Computed values

With RPBE//rev-vdW-DF2, we obtain for the reaction Rh(acac)(CO)2* → Rh(acac)(CO)* + CO* on Rh(211) precovered with 1.7 acac per nm² (1.78 nm² cell, acac: acetylacetonate) (remark: it binds differently on the clean surface) an energy of the transition state less that on the clean surface, both relative to the gas of 1.97 eV.
Calculations on HCOOH* → CHOH* + O* on Ru(0001) precovered with 1.3 dmpd nm⁻² (1.59 nm² cell, dmpd: 2,4-dimethylpentadienyl) with RPBE//rev-vdW-DF2 (remark: the clean surface's cell may differ in width) yield an energy of the transition state less that on the clean surface, both relative to the gas of 0.07 eV.